First-principles data

Compound, System, Method, Remark, Result
gaseous IrMeF3, name: trifluoro(methyl)iridium, B2GP-PLYP-D3(BJ)//ωB97X-D3(BJ), not checked against measurements, vertical detachment energy of the anion 4.17 eV
gaseous GaCl(NH3), name: amminechlorogallium, PBE0-D3(BJ)//ωB97X-D3(BJ), not checked against measurements; the ion is at best metastable, VDE of the anionic complex of weakly interacting fragments 0.55 eV
gaseous ZrCl(NH2), name: amidochlorozirconium, B2GP-PLYP-D3(BJ)//ωB97X-D3(BJ), not checked against measurements, vertical detachment energy of the anion 1.00 eV
gaseous AlH(OH2), name: aquahydridoaluminium, PBE0-D3(BJ)//ωB97X-D3(BJ), not checked against measurements, VDE of the anionic complex of weakly interacting fragments 0.75 eV
gaseous Co(tmeda), name: (tetramethylethylenediamine)cobalt, B2GP-PLYP-D3(BJ)//ωB97X-D3(BJ), not checked against measurements, VDE of the anionic complex of weakly interacting fragments 0.82 eV
gaseous ScCl2, name: scandium dichloride, r2SCAN-D4//ωB97X-D3(BJ), "not checked against measurements; an electronic state is unsure; not a one-electron transition, so may not be a spectrum's first strong band", vertical detachment energy of the anion 1.45 eV
gaseous SnOF2, name: difluorooxotin, ωB97M-V//ωB97X-D3(BJ), not checked against measurements; spin-contaminated, vertical detachment energy of the anion 4.09 eV
gaseous C6F6, name: hexafluorobenzene, PBE0-D3(BJ)//ωB97X-D3(BJ), not checked against measurements, vertical detachment energy of the anion 1.62 eV
gaseous SiHCl3, name: trichlorosilane (TCS), PBE0-D3(BJ)//ωB97X-D3(BJ), not checked against measurements, vertical detachment energy of the anion 2.73 eV
gaseous RhHCl, name: chlorohydridorhodium, ωB97M-V//ωB97X-D3(BJ), "not checked against measurements; not a one-electron transition, so may not be a spectrum's first strong band", vertical detachment energy of the anion 3.08 eV
gaseous Rh(Me-amd)(CO), "name: carbonyl(N,N'-dimethylacetamidinato)rhodium", ωB97M-V//ωB97X-D3(BJ), not checked against measurements; spin-contaminated; lacks the spin-orbit correction, vertical detachment energy of the anion 1.66 eV
gaseous Fe(CO)2, name: dicarbonyliron, B2GP-PLYP-D3(BJ)//ωB97X-D3(BJ), not checked against measurements; the double hybrid and the other functionals disagree; a ground state's spin is unsure; spin-contaminated, vertical detachment energy of the anion 0.21 eV
gaseous MnO2Cl, name: chlorodioxomanganese, CCSD(T)//ωB97X-D3(BJ), not checked against measurements; a ground state's spin is unsure, vertical detachment energy of the anion 3.96 eV
gaseous GaH3(OMe2), name: (dimethyl ether)trihydridogallium, CCSD(T)//ωB97X-D3(BJ), not checked against measurements; the ion is at best metastable, VDE of the anionic complex of weakly interacting fragments 1.08 eV
gaseous MnI(CO), name: carbonyliodomanganese, B2GP-PLYP-D3(BJ)//ωB97X-D3(BJ), "not checked against measurements; spin-contaminated; probably a little low, as the bonds to iodine come out too short", vertical detachment energy of the anion 1.44 eV
gaseous MoCl2(CO), name: carbonyldichloromolybdenum, CCSD(T)//ωB97X-D3(BJ), not checked against measurements, vertical detachment energy of the anion 2.86 eV